Simulation summary

Crystal  Space group  Case  Functional  Remark  Result
tetragonal PbTiO3 with Sr replacing Pb at a head-to-tail 90° (101) domain wall  -  defect charge 0, position (0, 0, 0) in the cell of the nonpolar reference structure, wall area per defect 89 Å²  r²SCAN+rVV10  not checked against measurements  trapping energy of the defect at the domain wall, positive if attractive 0.044 eV; absolute energy difference between the two domains 0.000 eV
hexagonal La2O3  P-3m1  Y on La's site next to a vacancy of La, in the lowest form on its migration path  HSE  a rival form or path lies close; not checked against measurements  relaxation volume in charge state -3 with the Fermi level at the valence band maximum 5.4 Å³; relaxation volume for q = -3, EF at the CBM 2.9 Å³
silicon carbide  P63mc  4H, tensile loading ∥ [10-10], uniaxial stress state  r²SCAN  -  smallest Christoffel matrix eigenvalue ρv² over all directions at 15% tensile strain 99.8 GPa
RhAl  Pm-3m  H migration by the interstitial mechanism, no tunneling, under 1 bar of H2, as if the solution stayed dilute and no compound formed  r²SCAN+rVV10 + harmonic transition-state theory on rescaled r²SCAN geometries and vibrations  not checked against measurements  base-10 logarithm of the permeability in atoms per meter per second at 100 °C -4.4; base-10 logarithm of the permeability in atoms per meter per second at 400 °C 6.3; base-10 logarithm of the permeability in atoms per meter per second at 800 °C 11.2
surface reaction CH3CH(ad) → CH3(ad) + CH(ad) on Si-terminated TiSi2(021) (C49 phase, axis order a < c < b)  -  -  r²SCAN+rVV10//rev-vdW-DF2  the same calculation in rev-vdW-DF2 missed its lab check  energy barrier for the surface reaction from the adsorbed initial state 1.84 eV
bare W(110)  -  WCl5 adsorbed on a full inhibitor layer of bis(dimethylamino)dimethylsilane (bound by SiMe2(NMe2)2 → SiC4H12N* + C2H6N*; 1.3 per nm²), 1.48 nm² cell  transition-state theory on rev-vdW-DF2//r²SCAN+rVV10  not checked against measurements; it binds more strongly between the inhibitors; the adsorbed precursor is ionized, so this holds only at about one per cell; with estimated vibrations  kB T² d ln k_des/dT for molecular desorption at 400 °C 1.05 eV; log10 of the rate constant for non-dissociative desorption in s⁻¹ at 250 °C 6.8; log10 of the rate constant for non-dissociative desorption in s⁻¹ at 400 °C 9.1; log10 of the rate constant for non-dissociative desorption in s⁻¹ at 550 °C 10.5
the aqueous cleavage of the Si-O bond of SiF3-OSi(OH)3 (a cluster model of SiO2) by water (helped by H3PO4)  -  3 further explicit waters, etchant at 1 mol/L, associative path  B3LYP-D4/C-PCM  this method missed its lab check  ΔG at 25 °C from the lower to the upper of the two points defining the ωB97M-V barrier 39.8 kJ mol⁻¹
zinc-blende GeSi  -  Ge-site I  r²SCAN with HSE06 band edges  a charge may not be stable  (+/0) defect level above the top of the valence band 0.90 eV; donor ionization energy (+/0) 0.19 eV; acceptor ionization energy (0/-) 1.05 eV; (0/-) defect level below the bottom of the conduction band 0.04 eV
Al3Zr  I4/mmm  interstitial Zr, in an open site, not as a dumbbell, lowest such form found, D023 structure  r²SCAN + dilute-defect thermodynamics  not checked against measurements  E_f^eff (300 °C, stoichiometric) 3.71 eV; apparent activation energy of defect formation at 300 °C for a 0.2 at.% Al excess 5.29 eV; apparent activation energy of defect formation at 300 °C for a 0.2 at.% Zr excess 2.47 eV
gas-phase dissociative ionization e⁻ + HfMeF3 → HfF3 + CH3⁺ + 2 e⁻  -  -  CCSD(T)//ωB97X-D3(BJ)  not checked against measurements  minimum energy thermochemically required for the reaction at 0 K 13.22 eV
zinc(II) oxide  -  defect pair of Zn-site Al and Zn-site Na, charge state 0  r²SCAN  such values missed their lab check, which had only other elements  initial-state Zn 2p BE shift vs. pristine bulk (one atom, 2.7 Å from defect center) 0.09 eV; initial-state Zn 2p BE shift vs. pristine bulk (one atom, 3.6 Å from defect center) -0.18 eV; initial-state Zn 2p BE shift vs. the perfect crystal (avg. of 2 atoms, 4.2 Å from defect center) 0.26 eV; initial-state Zn 2p ΔBE referenced to the defect-free host (1 atom, distance to defect center 4.3 Å, algebraic minimum over 2 nonequivalent sites at that distance) -0.20 eV; initial-state ΔEB(Zn 2p) w.r.t. perfect crystal (avg. of 2 atoms at r = 4.3 Å from defect center, higher-valued of 2 site types at this r) 0.27 eV
gas-phase reaction AlH2(hmds) → AlH2 + hmds  -  hmds: bis(trimethylsilyl)amido  a collision-limit estimate on ωB97M(2)//PBE0-D3(BJ)  not checked against measurements  log10 k∞ (s⁻¹), upper bound, 200 °C -32.6; log10 k∞ (s⁻¹), upper bound, 300 °C -23.5; log10 k∞ (s⁻¹), upper bound, 400 °C -17.2
HZO  Pc  O-site C, polar orthorhombic phase, Hf and Zr in alternate (001) planes, charge -2, at a 4-fold site of O, C1 symmetry, atom: the defect's C, with 2 Hf and 2 Zr as neighbours  r²SCAN  -  on-site force constant along the stiffest axis (all other atoms fixed) 27.7 eV/Å²; self-force constant along the middle principal axis with the rest of the lattice frozen 21.3 eV/Å²; on-site force constant along the softest direction (all other atoms fixed) 18.7 eV/Å²
perovskite-structured SrTiO3  -  (001) film at +0.5% biaxial strain, space group Ima2, pseudocubic axes a ≤ b  r²SCAN+rVV10  not checked against measurements; the cell is polar, so this may be a frozen ferroelectric's response; its symmetry isn't settled; omits the quantum motion that keeps real SrTiO3 non-polar  ionic polarization calculated from formal charges 12.8 μC cm⁻²
lone nickel (Ni) atom on free-standing monolayer hexagonal BN with a single B vacancy whose 3 surrounding atoms are O-substituted  -  transition-state structure for through-plane migration across the sheet  r²SCAN+rVV10  an electronic state is unsure  out-of-plane distance from the center plane of the sheet 0.00 Å; net Bader charge of Ni 0.40 e; Hirshfeld magnetic moment of Ni 0.00 μ_B; total magnetisation 0 μ_B; nearest-neighbour Ni–O distance 1.82 Å; nearest-neighbour Ni–B distance 2.12 Å
H_i in low-density a-InGaZnO4 (ρ = 4.75 g/cm³)  -  -  DD-PBE0  a learned potential made the glass; not checked against measurements; in r2SCAN it would probably ionise first at some sites; a larger cell would probably lower r2SCAN's barrier at some sites  standard deviation across sites of the minimum activation energy for a single hop of H from a metal to a hydroxyl, in the -1 charge state 0.45 eV
nitrogen substituting for oxygen in amorphous indium gallium zinc oxide (In:Ga:Zn = 1:1:2)  -  where the removed O had bonds to Zn (1.98 and 2.13 Å) and In (2.11 and 2.21 Å)  HSE  a learned potential made the glass; not checked against measurements, and a related check on crystals missed; one site in one model  (+/-) defect level above the top of the valence band 1.53 eV
the aqueous reaction H2O + SiH(SiH3)3 → SiH(OH)(SiH3)2 + SiH4  -  undissociated molecules at 1 mol/L in pure water, no explicit solvent  ωB97M-V/C-PCM//B3LYP-D4  checked against only a few measurements  ΔG at 25 °C -64.4 kJ mol⁻¹
MoOCl2(a) → MoCl2(a) + O(a) on the Si-terminated (110) face of Mo3Si  -  -  r²SCAN+rVV10//rev-vdW-DF2  this method puts whole depositions too far uphill  reaction energy with each species adsorbed separately 0.09 eV
acetic acid adsorbed on amorphous HfO2 with 6.7 OH per nm²  -  adsorbed without dissociation, 0.84/nm²  r²SCAN+rVV10  one small patch, and a learned potential made the glass  Bader charge on the adsorbate (net, positive for electron loss) -0.04 e; vacuum energy level shift on adsorption -0.20 eV
gallium(III) nitride  -  Ga-site Ir, overall spin moment 0 μB when the defect charge is +2, 1 μB when it is +1  DD-r²SCAN  -  (2+/+) defect level above the top of the valence band 1.53 eV; (2+/+) defect level below the bottom of the conduction band 2.16 eV
Si2N2O  Cmc21  F on O's site next to F on O's site, charge 0  r²SCAN  such values missed their lab check  initial-state N 1s BE shift vs. pristine bulk (one atom, 2.3 Å from defect center) -0.13 eV; initial-state N 1s BE shift vs. pristine bulk (one atom, 2.6 Å from defect center) -0.36 eV; initial-state N 1s BE shift vs. pristine bulk (one atom, 2.7 Å from defect center) 0.02 eV; initial-state N 1s ΔBE referenced to the defect-free host (1 atom, distance to defect center 3.0 Å, algebraic minimum over 2 nonequivalent sites at that distance) -0.37 eV; initial-state ΔEB(N 1s) w.r.t. perfect crystal (one atom at r = 3.0 Å from defect center, higher-valued of 2 site types at this r) 0.33 eV; initial-state N 1s ΔBE referenced to the defect-free host (1 atom, distance to defect center 3.1 Å, algebraic minimum over 2 nonequivalent sites at that distance) -0.08 eV
regular Si-N bond near the interface of nitrided SiO2 on Si(001)  -  1.5 Å into the amorphous SiO2 from interface 1, total charge 0, reaction: Si-N + H2 → Si-H + H-N  HSE  one path at one site in one model; may include a change elsewhere in the stack; not checked against measurements  relative energy of the transition state (zero: separated neutral site and H2 gas molecule) 2.41 eV; energy of the final state with respect to the neutral site plus free H2 0.50 eV
Ta(NtBu)(NEt2)3 adsorbed on Ge(100)-(2×1), with one Cl on each dimer atom  -  coverage 0.39 per nm², intact  RPBE-D3//r²SCAN+rVV10  not checked against measurements; the gap nearly closes, so it's sensitive to the cell and method  ΔE_ads (negative means binding) -0.72 eV